Simulation summary

Within r2SCAN, a Zn atom (bonded to 4 O; 2.71 Å from the defect) at an O vacancy holding two H (charge +2; as one H on metal and a hydroxyl; the missing O was bonded to 2 In, 1 Ga and 1 Zn; nearest metals In at 2.0 Å, Zn at 2.1 Å, Ga at 2.3 Å, In at 2.8 Å and Zn at 3.2 Å) in amorphous InGaZnO₄ (remark: such values missed their lab check; a learned potential made the glass) is found to have a C_Q(⁶⁷Zn) of -21.8 MHz and a η (EFG) of 0.64.